Computed values

| Crystal | Space group | Case | Theory | ⟨dNN⟩ [Å] | Shortest bond length from Ni to its first coordination sphere [Å] | Longest Ni bond length in the first coordination shell [Å] |
|---|---|---|---|---|---|---|
| Fe3Ni12Pd | P4/mmm | +1.5% shear strain between [001] and [110] | PBEsol | 2.441 | 2.419 | 2.574 |